Computed values

- CdTe (F-43m) with Br on 6.25% of the Te sites (9.0×10²⁰ cm⁻³), periodic array of neutral dopants, at the undoped r2SCAN+rVV10 lattice, no spin-orbit coupling: TASK on r²SCAN geometries (remark: not checked against measurements) band velocity at E$_F$ normalised to the undoped value after correction for band folding by the dopant array 0.99, spectral weight of the band crossing E$_F$ after unfolding 79 %, fraction of the band's weight on bromine at the Fermi surface 3.2 %, fraction of the band on the replaced host atom prior to doping, at the Fermi surface 2.7 %
- w-AlN, complex formed by a S-on-N substitution and a S-on-N substitution, charge -1, spin 1/2, about Cs symmetry, nucleus: Al with 4 N at 1.89 to 1.91 Å, 2.64 Å from the atom with the most spin, mean of 2 alike: DD-PBE0 on HSE06 geometries (remark: the isotropic part lacks core polarization) ²⁷Al isotropic hyperfine coupling constant 6.43 MHz, ²⁷Al dipolar hyperfine coupling b (A$_∥$ = a$_{iso}$ + 2b) 9.13 MHz
- amorphous oxide of In and Zn in the atomic ratio 5:1, O atom (bonded to 4 In; 1.97 Å from the defect) at an O vacancy holding one H (charge +1; as H on metal; the missing O was bonded to 3 In and 1 Zn; nearest metals In at 1.8 Å, In at 2.0 Å, Zn at 2.2 Å, In at 2.4 Å and In at 3.4 Å): DFT (r2SCAN) (remark: such values missed their lab check; a learned potential made the glass; includes a lasting rearrangement of the glass) NQCC C_Q for ¹⁷O 2.50 MHz, asymmetry parameter η of the electric field gradient tensor 0.86
- IrF6 adsorbed on Ir(100): rev-vdW-DF2 shortest adsorbate-surface Ir-Ir bond length 2.62 Å, shortest F–Ir bond length between adsorbate and surface 2.06 Å, longest Ir-F bond length in the adsorbate 2.18 Å
- hexagonal GaN (space group P6$_3$mc, No. 186), Li interstitial at the perfect 1/3⟨11-20⟩(0001) screw dislocation, Burgers vector 1/3⟨11-20⟩, line along ⟨11-20⟩, core structure: shuffle set, in the middle of a six-membered ring, one defect per 12.7 Å of line: DFT (r2SCAN) (remark: this method missed its lab check in Si) segregation energy to the dislocation with E$_F$ at VBM + 0.16 eV, sign chosen so that positive means attraction 0.19 eV, segregation energy to the dislocation with E$_F$ at VBM + 2.15 eV, sign chosen so that positive means attraction 0.96 eV
- hydroxylated α-Al$_2$O$_3$(0001) surface with 15.3 bridging OH groups per nm², band of the C-C stretch of CH bonded to two C and Ru (one mode per cell) at the reacting site after the step O-H* + RuCp2 → O-Ru(C5H5)* + CpH, in-plane cell area of 1.4 nm²: rev-vdW-DF2 (remark: not checked against measurements; the product may have lower forms) infrared intensity per cell for polarization perpendicular to the surface 20 km/mol
- cubic ZnSe (space group F$\bar{4}$3m, No. 216), tensile axis ∥ [111], all other σ$_{ij}$ = 0: DFT (r2SCAN) (remark: not checked against measurements) engineering strain at the peak of the tensile stress–strain curve 13.6 %
- a 4-atom Pd cluster on α-cristobalite SiO2(101) with 2.4 OSiMe3 and 2.4 OH per nm², unreacted with the surface: rev-vdW-DF2 (remark: the same calculation in r2SCAN+rVV10 missed its lab check; may include a change of the surface itself; an atom lies within the surface; the flat form isn't level) E(heaped or upright) − E(flat-lying) -0.38 eV
- adsorbed SiH$_3$Cl on the silicon-terminated (111) surface of C54-phase TiSi$_2$ already bearing 5.9 iodine adatoms per square nanometer, in-plane cell area 1.36 nm²: optB88-vdW//rev-vdW-DF2 (remark: the same calculation in rev-vdW-DF2 missed its lab check on clean surfaces; the layer has a lower arrangement that the search missed) ΔE$_{ads}$ (negative for stable adsorption) -0.44 eV
- Ge (space group Fd-3m), ordered alloy with In on 1 of 16 Ge sites, neutral Ge15In cell of symmetry F-43m, in tension along [111], other stresses relaxed: DFT-PBEsol true stress at 1% elongation 0.98 GPa, true stress at 2.5% elongation 2.48 GPa, true stress at 5% elongation 4.91 GPa, true stress at 7.5% elongation 7.04 GPa, true stress at 10% elongation 9.02 GPa, true stress at 12.5% elongation 10.8 GPa
- bare Ni(111), ordered monolayer of the phosphonic acid C12H24F3O3P (R-PO(OH)2 → RPO3H* + ½ H2, R = 12,12,12-trifluorododecyl): optB88-vdW on rev-vdW-DF2 geometries (remark: this kind of calculation missed its lab check) surface coverage that minimizes the energy per molecule (out of 3.21, 3.85 and 4.81) 3.21 molecules/nm²
- HfO$_2$(001) (monoclinic, clean surface), surface Hf atom (bonded to 6 O; 0.8 Å below the adsorbate-free surface's top heavy atom) beside intact adsorbed HCOOH, adsorbed at an areal density of 0.95/nm²: r²SCAN+rVV10 (remark: the surface is metastable, as it has a lower form; at best metastable, as a reacted form is lower; a bond of the surface opens) minimum Hf–O bond length 2.03 Å, maximum bond distance r$_{max}$(Hf–O) 2.22 Å